Computed values

crystal  symmetry  case  functional  calculated gap at face [eV]
(100) calcium-ferrite-type CaCr₂O₄ surface  -  outermost layer Ca, subsurface O  r2SCAN+U  1.43
(111) BaBi₂O₆ surface  Fddd, No. 70  outermost layer O, subsurface O, Ba and O  r²SCAN  0.00
(101̄0) Cl₉Cs₃Nb₂ surface  P6₃/mmc, No. 194  outermost layer a half-occupied layer of CsCl, subsurface 2 Cl, CsNb, Cl, 2 Cl, Cl, CsNb, 2 Cl and CsCl  r2SCAN+rVV10  0.79
KCdCl3  Pnma  (100) surface, ending in Cl over K  r2SCAN+rVV10  3.63
(110) Bi₂CuKS₄ surface  Cmc2₁, No. 36  outermost layer S, subsurface K  r²SCAN  0.88
(010) Ca₃Ge₂P₄ surface  P2₁/c, No. 14  outermost layer Ca₂P, subsurface P  r²SCAN  1.00
(0001) hexagonal GST-124 surface  R3̄m, No. 166  outermost layer Te, subsurface Sb  r2SCAN+rVV10  0.33
(102) AsOYZn surface  P4/nmm, No. 129  outermost layer ZnO, subsurface As  r²SCAN  1.24
(010) marcasite-type ruthenium diphosphide surface  Pnnm, No. 58  outermost layer P, subsurface Ru  r²SCAN  0.24
LiTiO(PO4)  Pnma  (001) surface, ending in half a plane of O over Ti, O, P, O, Li2O2, O, P, O, Ti and 4 O  r²SCAN  3.66
(011̄2) Ag₂As₂BaCa surface  P3̄m1, No. 164  outermost layer Ag, subsurface As  r2SCAN+rVV10  0.04
(101̄) CaSe₂Te₂Y₂ surface  P2/m, No. 10  outermost layer a half-occupied layer of YSe₂, subsurface Te  r2SCAN+rVV10  0.84
(100) AsRuSb surface  Pmn2₁, No. 31  outermost layer AsRuSb, subsurface AsRuSb  r²SCAN  0.00
(112̄0) 2H-gallium monoarsenide surface  -  outermost layer GaAs, subsurface GaAs  r²SCAN  0.97
Cs4PbO4  P21/c  (001) surface, ending in 2 Cs over O  r2SCAN+rVV10  2.30
(110) Ag₂BS₄Sb surface  Pmn2₁, No. 31  outermost layer BS, subsurface S  r²SCAN  1.35
(100) Al₂BaSe₄ surface  P4/nbm, No. 125  outermost layer 2 Se, subsurface BaAl₂  r2SCAN+rVV10  3.29
(110) Ba₃S₅Zr surface  I4/mcm, No. 140  outermost layer a half-occupied layer of Ba₂S₂, subsurface BaS₂  r2SCAN+rVV10  1.81
(110) rutile tin(IV) oxide surface  -  outermost layer O, subsurface Sn₂O₂  r²SCAN  1.22
(110) BaFeN₂ surface  Cmce, No. 64  outermost layer BaN, subsurface N  r²SCAN  0.38
(110) spinel CdO₄Rh₂ surface  -  outermost layer a half-occupied layer of Rh, subsurface O  r²SCAN  0.00
smirnite (Bi₂O₅Te)  -  (100) face, outermost layer 2 O, subsurface Bi  r2SCAN+rVV10  2.48
(011̄2) alpha-gallium(III) phosphate surface  -  outermost layer O, subsurface O  r²SCAN  5.07
(100) CuIrS₄Sn surface  Imma, No. 74  outermost layer a half-occupied layer of Sn, subsurface S  r²SCAN  0.00